Simulation summary

| Crystal | Symmetry | System | Functional | Result |
|---|---|---|---|---|
| ordered Mg<sub>0.5</sub>Zn<sub>0.5</sub>Se | P-4m2, tetragonal | tantalum atom occupying a zinc lattice site (TaZn), an ordered alloy | r²SCAN+rVV10 | QTAIM charge of the Ta atom with the defect in the +3 charge state 1.94 e; QTAIM charge of the Ta atom with the defect in the +2 charge state 1.75 e; QTAIM charge of the Ta atom with the defect in the +1 charge state 1.51 e; QTAIM charge of the Ta atom with the defect in the 0 charge state 1.20 e; QTAIM charge of the Ta atom with the defect in the -1 charge state 1.31 e |
| stibnite Sb<sub>2</sub>S<sub>3</sub> | Pnma, orthorhombic | tantalum atom occupying an antimony lattice site (TaSb), on the 4c site with 5 S neighbours at a mean 2.70 Å | r²SCAN+rVV10 | QTAIM charge of the Ta atom with the defect in the +2 charge state 2.19 e; QTAIM charge of the Ta atom with the defect in the +1 charge state 2.04 e; QTAIM charge of the Ta atom with the defect in the -1 charge state 2.01 e; QTAIM charge of the Ta atom with the defect in the -2 charge state 1.82 e |